DFT results

* Fe5NiGa2 (I4/mmm), -3% biaxial strain in the (100) plane: PBEsol+SOC total magnetic moment per atom 1.46 μB/atom
* TiV2MoO6 (R3), +2.4% biaxial strain in the (11-20) plane: r2SCAN+rVV10 (remark: doubtful) total magnetic moment per atom 0.20 μB/atom
* Ti3Mg2 (R-3m), -1.6% biaxial strain in the (0001) plane: r2SCAN-L total magnetic moment per atom 0.40 μB/atom
* Fe2MnPd (Cmmm): PBEsol+SOC (remark: not the ground state) total magnetic moment per atom 2.04 μB/atom